Calculated properties

When the reaction HfCp2Cl2 → Hf(C5H5)2Cl* + Cl* (HfCp2Cl2 = dichlorobis(cyclopentadienyl)hafnium) at a full inhibitor layer of (dimethylamino)trimethylsilane (bound by SiMe3(NMe2) → SiC5H14N* + ½ H2; 1.9 per nm²) on bare Ru(0001) (1.57 nm² cell) is calculated with r2SCAN+rVV10 (remark: an unconfirmed saddle; the inhibitors move aside, over an unknown barrier), the Hf–Cl distance of the forming or breaking bond in the activated complex is 3.40 angstrom and the Cl–Ru distance of the forming or breaking bond in the activated complex is 2.51 angstrom. When the reaction HfCl4 → HfCl3* + Cl* at a full inhibitor layer of 1,2,4-triazole (bound by triazole → C2H3N3*; 2.7 per nm²), less one molecule per cell, on clean (110) facet of W (1.48 nm² cell) is calculated with r2SCAN+rVV10 (remark: an unconfirmed saddle), the Hf–Cl distance of the forming or breaking bond in the activated complex is 3.65 angstrom and the Cl–W distance of the forming or breaking bond in the activated complex is 2.55 angstrom. We ran r2SCAN+rVV10 on the reaction HfCl4 → HfCl3* + Cl* at a full inhibitor layer of trimethoxy(propyl)silane (bound by Si(nPr)(OMe)3 → SiC6H15O3* + ½ H2; 1.8 per nm²) on bare Pt(111) (1.67 nm² cell) and found that its Hf–Cl distance of the forming or breaking bond in the activated complex is 3.07 angstrom and its Cl–Pt distance of the forming or breaking bond in the activated complex is 2.36 angstrom.